DFT (r2SCAN) gives a (010)-oriented YAl3N4 surface in Cm, No. 8 (top layer YAl3N4, then YAl3N4, from the bulk band edges) a CBM depth below vacuum of 1.03 eV.

hybrid DFT (HSE06) predicts that a (100)-oriented Ti3Sn2O10 surface in Cmm2, No. 35 (top layer 5 O, then Ti6Sn4O10, from the bulk band edges) has a CBM depth below vacuum of 5.22 eV.

DFT (r2SCAN) predicts that the (14-50) surface of Tm6ReO12 in R-3 (ending in Tm2O2 (out of Tm6ReO8) over 2 O, Tm4ReO6 (out of Tm6ReO8) and 2 O, from the bulk band edges) (remark: 4f levels left out) has a CBM depth below vacuum of 1.84 eV.

hybrid DFT (HSE06) predicts that a (10-10)-oriented BiGaTeO6 surface in P312, No. 149 (top layer Ga, then 2 O, from the bulk band edges) has a CBM depth below vacuum of 3.58 eV.

hybrid DFT (HSE06) predicts that a (02-21)-oriented Sr7CaPt2O12 surface in R32, No. 155 (top layer O (out of Sr2O2), then O and Sr, from the bulk band edges) has a CBM depth below vacuum of 1.21 eV.

hybrid DFT (HSE06) predicts that a (010)-oriented Mg2MnTe3 surface in Cc, No. 9 (top layer MgMnTe2, then MgMnTe2, from the bulk band edges) has a CBM depth below vacuum of 3.06 eV.

r2SCAN+rVV10 predicts that a (10-1)-oriented Bi3AsS6 surface in P21/m, No. 11 (top layer S, then Bi, from the bulk band edges) has a CBM depth below vacuum of 5.01 eV.

hybrid DFT (HSE06) gives a (110)-oriented BaSr3S4 surface in P4/mmm, No. 123 (top layer BaSr3S4, then BaSr3S4, from the bulk band edges) a CBM depth below vacuum of 1.79 eV.